bare RuAl(110), F atom (in CF; bonded to C) of reacted CF2 (split into CF (on Ru) and F (on Al)), coverage 1.00 per nm²; r2SCAN+rVV10 (remark: other products may be lower); d(F–C) 1.33 angstrom; height above the topmost non-hydrogen atom of the adsorbate-free surface 2.6 angstrom